First-principles data

| formula | case | method | remark | result |
|---|---|---|---|---|
| isolated slab with 6 metal-atom layers built from bulk ferroelectric Pca21 Hf0.5Zr0.5O2 in the (001) orientation | polar axis ∥ c, alternating Hf/Zr planes, relaxed in-plane cell, as-cut areas, clean, +/− faces from as-cut P | r2SCAN+rVV10 | not checked against measurements; the film left that phase as it relaxed, and what it became depends on the search | average bond length d_avg of O coordinated to 2 metal atoms at the surface with negative polarization charge 1.98 angstrom; mean QTAIM charge of O coordinated by 2 cations at the negative-polarization surface -1.24 e; average bond length d_avg of O coordinated to 4 metal atoms at the surface with negative polarization charge 2.22 angstrom; mean QTAIM charge of O coordinated by 4 cations at the negative-polarization surface -1.37 e |
| free-standing (112) slab of tetragonal (P42/nmc) ZrO2 with 8 cation layers | Miller indices referred to a 3.6 × 3.6 × 5.2 Å cell, under -3% biaxial strain, clean surfaces | r2SCAN+rVV10 | not checked against measurements; it may have no barrier to the lower form; only metastable | mean cation–O bond length for 2-coordinate O at the surface 2.05 angstrom; average q_Bader of surface O bound to 2 cations -1.25 e; mean cation–O bond length for 3-coordinate O at the surface 2.14 angstrom; average q_Bader of surface O bound to 3 cations -1.30 e |
| a free-standing (111) film of 5 cation layers cut from polar orthorhombic (Pca21) HfO2 | polar axis c, at -1.5% biaxial strain, bare | r2SCAN+rVV10 | not checked against measurements | mean cation–O bond length for 2-coordinate O on the positively polarized surface 2.01 angstrom; mean Bader charge of 2-coordinate oxygen at the positively polarised face -1.29 e; mean cation–O bond length for 3-coordinate O on the positively polarized surface 2.15 angstrom; mean Bader charge of 3-coordinate oxygen at the positively polarised face -1.34 e; mean cation–O bond length for 4-coordinate O on the positively polarized surface 2.16 angstrom; mean Bader charge of 4-coordinate oxygen at the positively polarised face -1.34 e |
| 4-cation-layer free-standing (001) slab of α-PbO2-structured TiO2 (Pbcn) | Miller indices referred to a 4.5 × 5.5 × 4.9 Å cell, clean surface | r2SCAN+rVV10 | not checked against measurements | mean cation–O bond length for 2-coordinate O at the surface 1.83 angstrom; average q_Bader of surface O bound to 2 cations -1.09 e; mean cation–O bond length for 3-coordinate O at the surface 2.01 angstrom; average q_Bader of surface O bound to 3 cations -1.21 e |